Relaxed structures from a DFT study of Sn on Ga's site at the As core of the 90° Shockley partial in GaAs (F-43m)

They can include metastable forms and reference structures, such as a clean host or a free molecule. Learned potentials proposed many of the starting structures, and made any amorphous part.

The defect in the dipole's cell (As288Ga287Sn, charge -3), relaxed in r2SCAN:
576
Lattice="19.6274 -19.6999 0.0151 21.968 19.6999 -0.0305 0 0 16.0337" pbc="T T T"
As 20.427 -16.833 0.02
Ga 22.713 -15.998 0.018
As 15.652 -13.572 0.016
As 22.618 -13.54 0.012
Ga 17.971 -12.736 0.016
As 10.972 -10.284 0.02
As 17.955 -10.271 0.013
As 24.875 -10.232 0.002
Ga 20.275 -9.447 0.009
As 20.314 -6.987 0.01
As 27.2 -6.982 -0.004
Ga 15.696 -6.153 0.004
Ga 22.631 -6.157 0.005
Ga 29.505 -6.183 0.005
Ga 8.599 -6.121 0.019
As 36.245 -3.791 0.024
As 8.51 -3.662 0.022
As 15.824 -3.694 -0.001
As 22.745 -3.701 0.008
As 29.575 -3.746 0.01
Ga 3.822 -2.866 0.019
Ga 18.184 -2.878 0.004
Ga 25.064 -2.866 0.002
As 38.234 -0.453 0.005
As 18.516 -0.433 0.004
As 25.32 -0.413 0.005
Ga 35.87 0.254 0.021
Ga 1.138 0.409 0.034
Ga 20.837 0.414 -0.007
Ga 27.64 0.423 -0.008
As 35.399 2.733 0.009
As 21.126 2.864 0
As 28.091 2.856 0.003
As 14.352 3.004 -0.007
Ga 23.459 3.699 0.003
Ga 37.694 3.656 -0.007
Ga 16.635 3.751 0
As 30.565 6.112 0.023
As 16.708 6.185 0.001
As 23.576 6.157 -0.001
Ga 32.923 6.91 0.001
Ga 19.002 6.991 -0.005
Ga 25.907 6.976 0.005
As 19.026 9.434 -0.004
As 25.945 9.438 -0.002
Ga 14.433 10.226 0.009
Ga 21.323 10.263 -0.008
Ga 28.272 10.26 0.006
As 14.41 12.655 0.031
As 21.289 12.713 -0.01
As 28.249 12.725 -0.006
Ga 16.693 13.485 0.003
Ga 23.589 13.542 -0.011
As 23.491 15.994 -0.016
Ga 18.86 16.796 -0.005
Ga 31.872 -2.933 0.084
As 3.478 -0.414 0.087
Ga 7.917 0.401 0.061
Ga 30.501 3.627 0.069
As 32.4 -0.562 0.324
Ga 13.878 0.622 0.275
Ga 11.638 0.616 1.309
Ga 12.177 -6.06 1.946
As 12.24 -3.575 1.856
As 10.962 2.938 1.899
Ga 8.702 7.03 1.946
As 16.966 -16.84 2.018
Ga 19.263 -16.001 2.022
As 19.159 -13.544 2.017
As 26.045 -13.497 1.991
Ga 14.452 -12.774 2.022
Ga 21.463 -12.72 2.014
As 14.458 -10.283 2.013
As 21.434 -10.264 2.011
As 28.311 -10.24 1.986
Ga 30.622 -9.474 1.994
Ga 9.816 -9.405 2.027
Ga 16.789 -9.448 2.019
Ga 23.735 -9.43 2.009
As 30.622 -7.051 1.995
As 16.833 -6.977 2.023
As 23.767 -6.98 2.007
As 9.83 -6.908 2.017
Ga 19.169 -6.162 2.017
Ga 26.074 -6.163 1.999
As 5.037 -3.668 2.031
As 19.293 -3.701 2.025
As 26.166 -3.712 1.999
Ga 21.63 -2.866 2.014
Ga 28.473 -2.903 1.996
Ga 35.162 -2.893 2.036
Ga 14.68 -2.816 1.983
As 28.729 -0.453 1.963
As 34.74 -0.513 2.031
As 21.899 -0.414 2.025
Ga 17.487 0.404 2.035
Ga 24.232 0.43 2.012
Ga 39.328 0.406 1.991
As 4.237 2.874 2.007
As 17.706 2.861 2.004
As 24.598 2.874 2.012
Ga 34.143 3.505 2.007
Ga 20.009 3.693 2.008
Ga 26.973 3.682 2.028
Ga 6.488 3.761 1.966
Ga 13.204 3.828 1.969
As 34.091 6.031 1.999
As 20.123 6.148 2.001
As 13.265 6.247 1.997
As 27.068 6.151 2.012
Ga 29.423 6.946 2.038
Ga 15.572 6.991 2.003
Ga 22.432 6.984 2.003
As 15.583 9.422 2.007
As 22.473 9.441 1.999
As 29.455 9.435 2.012
Ga 17.876 10.239 2.003
Ga 24.787 10.273 2.001
As 17.847 12.676 2.003
As 24.767 12.733 1.997
Ga 20.127 13.522 1.997
Ga 27.084 13.571 2.001
As 20.034 15.967 1.991
Ga 22.305 16.811 1.989
As 22.015 19.268 1.999
Ga 32.907 -6.228 2.06
As 32.903 -3.808 2.115
Ga 7.354 -2.791 2.068
As 15.198 -0.404 2.063
Ga 4.668 0.426 2.075
As 31.688 2.724 2.055
As 7.05 -0.335 2.209
Ga 31.096 0.273 2.204
As 11.748 -0.362 3.635
Ga 11.191 -2.753 3.916
Ga 35.953 0.367 3.896
Ga 9.852 3.814 3.929
As 9.844 6.245 3.942
As 20.433 -16.828 4.029
Ga 22.722 -15.996 4.029
As 15.679 -13.551 4.021
As 22.615 -13.543 4.019
Ga 17.993 -12.724 4.021
Ga 24.905 -12.714 4.011
As 10.977 -10.277 4.025
As 17.969 -10.264 4.018
As 24.866 -10.268 4.01
Ga 27.163 -9.46 3.996
Ga 13.299 -9.403 4.007
Ga 20.286 -9.443 4.016
As 20.326 -6.986 4.015
As 27.166 -7.029 4.003
As 13.32 -6.91 3.987
Ga 29.477 -6.295 3.995
Ga 22.641 -6.152 4.011
Ga 15.675 -6.119 4.026
Ga 8.677 -6.007 4.028
As 29.481 -3.887 3.984
As 36.276 -3.777 4.02
As 15.769 -3.651 4.037
As 22.76 -3.699 4.011
As 8.706 -3.497 4.035
Ga 3.8 -2.874 4.025
Ga 18.15 -2.858 4.027
Ga 25.079 -2.87 4.004
As 3.473 -0.419 4.029
As 25.339 -0.419 4.006
As 38.282 -0.436 4.011
Ga 1.156 0.418 4.016
Ga 14.044 0.396 4.05
Ga 27.667 0.377 3.964
As 28.14 2.819 4.024
As 35.444 2.813 4.005
As 14.273 2.872 3.958
As 21.131 2.868 4.014
As 7.57 3.004 3.996
Ga 16.571 3.68 4
Ga 23.463 3.707 4.013
Ga 37.746 3.686 3.991
As 16.677 6.132 4.002
As 30.592 6.072 4.045
As 23.584 6.168 4.007
Ga 32.936 6.921 4
Ga 12.135 7.034 4
Ga 18.978 6.957 4.004
Ga 25.915 6.997 4.007
As 19.015 9.405 4.002
As 12.132 9.459 4.001
As 25.966 9.466 4.003
Ga 14.443 10.219 4.013
Ga 21.311 10.248 4.003
Ga 28.299 10.307 4.005
As 14.431 12.643 4.025
As 21.285 12.7 4
As 28.309 12.79 3.999
Ga 16.708 13.489 4.01
Ga 23.581 13.533 3.999
As 23.478 15.985 3.996
Ga 18.893 16.806 4
Ga 31.723 -3.027 4.116
As 18.482 -0.412 4.092
Ga 20.819 0.418 4.053
Ga 30.585 3.564 4.067
Ga 8.079 0.617 4.295
As 31.235 -0.631 4.56
Ga 10.313 0.608 5.333
As 28.936 -0.586 5.808
As 34.919 -0.469 5.901
As 10.936 2.933 5.91
As 16.968 -16.833 6.038
Ga 19.268 -16.001 6.038
As 19.161 -13.542 6.031
As 26.041 -13.496 6.03
Ga 14.501 -12.719 6.023
Ga 21.465 -12.722 6.027
As 21.433 -10.264 6.023
As 14.481 -10.245 6.01
As 28.311 -10.245 6.001
Ga 30.615 -9.458 6.022
Ga 9.817 -9.404 6.028
Ga 16.81 -9.433 6.021
Ga 23.734 -9.434 6.013
As 16.851 -6.971 6.015
As 23.764 -6.984 6.016
As 30.614 -7.032 6.022
As 9.829 -6.909 6.031
Ga 32.92 -6.272 6.043
Ga 19.185 -6.157 6.019
Ga 26.073 -6.18 6.01
Ga 12.174 -6.061 6.011
As 5.013 -3.695 6.021
As 19.312 -3.702 6.016
As 26.154 -3.736 6.011
As 12.226 -3.571 6.009
Ga 28.461 -2.976 5.975
Ga 21.65 -2.867 6.018
Ga 35.119 -2.933 5.993
Ga 7.316 -2.811 6.02
As 21.963 -0.42 6.029
Ga 24.286 0.43 6.018
Ga 39.362 0.418 6.007
As 4.229 2.88 6.024
As 17.677 2.86 6.015
As 24.608 2.88 6.012
Ga 13.225 3.725 5.972
Ga 19.994 3.685 6.011
Ga 26.975 3.693 5.996
Ga 34.252 3.661 6.017
Ga 6.492 3.763 6.026
As 20.114 6.142 6.01
As 34.151 6.134 6.007
As 13.251 6.174 5.99
As 27.07 6.16 6.008
Ga 8.706 7.017 5.965
Ga 15.554 6.961 6.004
Ga 22.425 6.978 6.007
Ga 29.421 6.964 6.017
As 15.58 9.396 6.009
As 22.469 9.434 6.006
As 29.454 9.447 6.009
Ga 17.875 10.22 6.005
Ga 24.782 10.263 6.004
As 17.857 12.659 6.001
As 24.758 12.719 6.002
Ga 20.134 13.522 6.006
Ga 27.071 13.553 5.997
As 20.046 15.972 6.004
Ga 22.319 16.82 6.008
As 22.066 19.283 6.018
As 32.894 -3.848 6.073
Ga 14.633 -2.786 6.063
As 6.766 -0.399 6.101
Ga 4.487 0.417 6.069
Ga 17.296 0.416 6.085
As 31.92 2.793 6.08
As 14.907 -0.333 6.206
Ga 32.646 0.394 6.252
As 10.205 -0.386 7.639
Ga 10.818 -2.776 7.918
Ga 27.877 0.408 7.907
Ga 35.945 0.353 7.922
Ga 9.866 3.782 7.931
As 20.432 -16.828 8.049
Ga 22.718 -15.994 8.042
As 15.672 -13.547 8.035
As 22.621 -13.535 8.033
Ga 17.99 -12.722 8.037
Ga 24.902 -12.67 8.022
As 10.979 -10.265 8.037
As 17.966 -10.258 8.031
As 24.879 -10.227 8.02
Ga 13.31 -9.428 8.019
Ga 20.285 -9.437 8.028
Ga 27.184 -9.419 8.005
As 13.353 -6.951 7.995
As 20.325 -6.978 8.028
As 27.211 -6.975 8.015
Ga 29.52 -6.18 8.027
Ga 8.6 -6.119 8.036
Ga 15.7 -6.147 8.023
Ga 22.645 -6.149 8.024
As 36.258 -3.799 7.985
As 8.511 -3.661 8.04
As 15.826 -3.689 8.018
As 22.77 -3.692 8.024
As 29.579 -3.732 8.015
Ga 3.829 -2.865 8.044
Ga 18.186 -2.874 8.024
Ga 25.096 -2.856 8.013
As 18.516 -0.428 8.023
As 25.472 -0.414 7.964
As 38.264 -0.443 8
Ga 20.838 0.416 8.012
As 35.438 2.801 8.023
As 7.625 2.885 8.006
As 21.125 2.866 8.015
As 28.175 2.857 7.973
As 14.349 3.004 8.01
Ga 30.595 3.611 8.031
Ga 23.458 3.704 8.007
Ga 37.745 3.686 8.021
Ga 16.63 3.754 8.018
As 30.594 6.104 8.009
As 9.836 6.216 7.965
As 16.704 6.186 8.016
As 23.573 6.161 8.011
Ga 32.938 6.937 8.012
Ga 12.133 7 7.993
Ga 19 6.989 8.014
Ga 25.904 6.98 8.008
As 12.13 9.431 8.003
As 19.027 9.431 8.014
As 25.944 9.442 8.01
Ga 14.441 10.196 8.013
Ga 21.323 10.262 8.012
Ga 28.27 10.268 8.011
As 14.427 12.62 8.025
As 21.295 12.711 8.011
As 28.249 12.731 8.007
Ga 16.705 13.466 7.994
Ga 23.593 13.542 8.011
As 23.5 15.994 8.011
Ga 18.875 16.793 7.999
Ga 31.907 -3.019 8.132
As 3.494 -0.413 8.121
Ga 1.163 0.417 8.081
Ga 7.917 0.402 8.082
Ga 13.874 0.623 8.295
As 32.453 -0.63 8.494
Ga 11.636 0.615 9.329
As 34.729 -0.617 9.789
As 12.24 -3.573 9.874
As 10.961 2.937 9.918
As 19.159 -13.542 10.041
As 26.044 -13.496 10.011
Ga 14.454 -12.771 10.04
Ga 21.464 -12.717 10.036
As 14.459 -10.28 10.031
As 21.438 -10.26 10.031
As 28.305 -10.241 10.008
Ga 30.61 -9.473 10.021
Ga 9.818 -9.401 10.045
Ga 16.791 -9.447 10.037
Ga 23.741 -9.423 10.028
As 16.836 -6.975 10.041
As 23.779 -6.972 10.026
As 30.608 -7.047 10.03
As 9.831 -6.905 10.036
Ga 19.174 -6.159 10.034
Ga 26.088 -6.151 10.019
Ga 12.178 -6.058 9.965
As 19.303 -3.698 10.039
As 26.193 -3.698 10.017
Ga 35.128 -3.032 9.995
Ga 21.644 -2.861 10.025
Ga 28.51 -2.9 10.028
Ga 14.68 -2.814 10.001
As 21.947 -0.412 10.015
As 28.794 -0.449 9.98
Ga 24.305 0.423 9.971
Ga 39.289 0.407 10.03
As 4.24 2.874 10.03
As 17.705 2.866 10.021
As 24.612 2.874 10
Ga 34.124 3.52 10.024
Ga 20.008 3.696 10.022
Ga 26.983 3.678 9.988
Ga 6.489 3.763 9.986
Ga 13.203 3.827 9.988
As 34.091 6.041 10.012
As 27.074 6.149 10.002
As 13.265 6.245 10.016
As 20.122 6.151 10.019
Ga 8.7 7.029 9.966
Ga 15.572 6.988 10.021
Ga 22.432 6.984 10.018
Ga 29.423 6.962 10.011
As 15.583 9.418 10.026
As 22.473 9.441 10.018
As 29.455 9.445 10.01
Ga 17.874 10.239 10.016
Ga 24.788 10.271 10.016
As 17.842 12.678 10.013
As 24.769 12.73 10.017
Ga 20.124 13.52 10.012
Ga 27.085 13.569 10.02
As 20.026 15.968 10.007
Ga 22.299 16.812 10.008
As 21.987 19.269 10.021
As 16.966 -16.838 10.053
Ga 19.267 -15.999 10.052
Ga 32.922 -6.336 10.065
As 32.903 -3.94 10.122
As 5.04 -3.67 10.054
Ga 7.356 -2.792 10.089
As 15.198 -0.403 10.08
Ga 4.676 0.427 10.105
Ga 17.485 0.408 10.051
As 31.667 2.772 10.073
As 7.056 -0.335 10.232
Ga 31.089 0.345 10.233
As 11.75 -0.362 11.655
Ga 11.191 -2.753 11.935
Ga 9.853 3.812 11.947
Ga 22.724 -15.992 12.049
As 15.648 -13.585 12.042
As 22.618 -13.538 12.039
Ga 17.97 -12.745 12.043
Ga 24.909 -12.703 12.03
As 10.976 -10.284 12.044
As 17.958 -10.279 12.036
As 24.878 -10.252 12.029
Ga 20.278 -9.45 12.034
Ga 13.295 -9.409 12.028
Ga 27.175 -9.429 12.017
As 20.325 -6.99 12.031
As 27.195 -6.988 12.025
As 13.32 -6.914 12.005
Ga 22.642 -6.151 12.028
Ga 29.502 -6.202 12.034
Ga 15.674 -6.121 12.043
Ga 8.678 -6.009 12.047
As 29.557 -3.766 12.037
As 36.249 -3.782 12.034
As 22.768 -3.696 12.024
Ga 3.794 -2.877 12.044
Ga 18.152 -2.858 12.038
Ga 25.091 -2.863 12.02
As 32.329 -0.582 12.049
As 38.117 -0.454 11.973
As 3.458 -0.421 12.047
As 25.354 -0.41 12
Ga 35.689 0.277 12.044
Ga 1.134 0.413 12.037
Ga 20.84 0.415 12.044
Ga 27.675 0.435 11.958
As 35.37 2.753 12.016
As 14.276 2.872 11.975
As 21.139 2.866 12.021
As 28.1 2.868 12.02
As 7.572 3.003 12.014
Ga 37.695 3.643 12.018
Ga 16.572 3.683 12.019
Ga 23.473 3.7 12.012
Ga 30.498 3.665 12.044
As 16.677 6.137 12.024
As 30.564 6.136 12.035
As 9.843 6.243 11.96
As 23.589 6.162 12.016
Ga 32.929 6.912 12.022
Ga 12.134 7.032 12.018
Ga 18.977 6.963 12.022
Ga 25.921 6.987 12.012
As 19.01 9.413 12.022
As 12.13 9.455 12.02
As 25.968 9.457 12.015
Ga 14.444 10.204 12.039
Ga 21.309 10.249 12.021
Ga 28.3 10.3 12.018
As 21.277 12.701 12.019
As 28.31 12.784 12.016
Ga 16.695 13.486 12.019
Ga 23.576 13.531 12.017
As 23.47 15.984 12.014
Ga 18.862 16.802 12.004
As 20.436 -16.829 12.052
As 15.771 -3.652 12.052
As 8.707 -3.5 12.055
Ga 31.843 -2.955 12.099
As 18.496 -0.413 12.097
Ga 14.046 0.396 12.067
As 14.428 12.62 12.061
Ga 8.084 0.617 12.316
Ga 10.316 0.609 13.353
As 10.939 2.934 13.928
As 19.148 -13.555 14.047
As 26.042 -13.495 14.046
Ga 14.447 -12.777 14.043
Ga 21.456 -12.727 14.043
As 14.457 -10.287 14.027
As 21.429 -10.268 14.039
As 28.31 -10.244 14.017
Ga 16.789 -9.458 14.037
Ga 30.61 -9.452 14.035
Ga 9.816 -9.411 14.048
Ga 23.732 -9.43 14.03
As 16.84 -6.99 14.031
As 23.764 -6.979 14.033
As 30.611 -7.028 14.04
As 9.829 -6.914 14.048
Ga 19.175 -6.168 14.033
Ga 26.072 -6.161 14.029
Ga 12.173 -6.063 14.028
As 5.011 -3.701 14.037
As 19.306 -3.711 14.028
As 26.162 -3.713 14.034
As 12.228 -3.573 14.026
Ga 21.644 -2.873 14.028
Ga 28.475 -2.924 14.04
Ga 7.314 -2.813 14.036
As 28.635 -0.467 14
As 21.953 -0.424 14.033
Ga 24.269 0.432 14.016
Ga 39.25 0.383 13.999
As 4.233 2.879 14.04
As 17.684 2.86 14.029
As 24.594 2.879 14.027
Ga 34.145 3.507 14.049
Ga 13.228 3.725 13.989
Ga 20.003 3.682 14.023
Ga 26.95 3.701 14.029
Ga 6.494 3.764 14.042
As 34.088 6.032 14.027
As 20.119 6.141 14.025
As 13.254 6.173 14.006
As 27.062 6.164 14.027
Ga 8.705 7.019 13.98
Ga 15.554 6.966 14.029
Ga 22.432 6.972 14.022
Ga 29.41 6.971 14.045
As 15.577 9.403 14.042
As 22.47 9.429 14.022
As 29.45 9.45 14.031
Ga 17.869 10.234 14.025
Ga 24.784 10.255 14.02
As 17.838 12.675 14.027
As 24.757 12.713 14.017
Ga 20.118 13.527 14.021
Ga 27.071 13.545 14.014
As 20.019 15.977 14.017
Ga 22.294 16.821 14.017
As 21.995 19.279 14.011
As 16.939 -16.855 14.05
Ga 19.245 -16.015 14.05
Ga 32.909 -6.25 14.069
As 32.912 -3.845 14.099
Ga 35.153 -2.917 14.051
Ga 14.635 -2.786 14.078
As 34.707 -0.548 14.085
As 6.764 -0.401 14.115
Ga 4.485 0.415 14.08
Ga 17.307 0.415 14.095
As 31.664 2.843 14.068
As 14.915 -0.334 14.22
Sn 31.18 0.21 14.191
As 10.205 -0.387 15.656
Ga 10.818 -2.777 15.933
Ga 9.868 3.783 15.946
Ga 24.898 -12.674 16.037
Ga 13.302 -9.441 16.034
Ga 27.178 -9.423 16.021
As 13.349 -6.961 16.01
As 7.628 2.884 16.021
As 9.838 6.218 15.979
Ga 12.135 7.001 16.006
As 12.133 9.43 16.011
